Simulation summary

| compound | symmetry | theory | equilibrium volume V_0 from ML force field relaxation only (no DFT relaxation) [A^3/atom] | formation energy from a machine-learning potential on its own relaxed structure without DFT relaxation [eV/atom] | energy relative to competing phases from a machine-learning potential, on a geometry optimized with the potential but not with DFT [meV atom⁻¹] |
|---|---|---|---|---|---|
| Ta₂Ir₅Si | P4/mbm | a learned potential, on a structure that the potential relaxed and DFT didn't | 14.74 | -0.590 | 144 |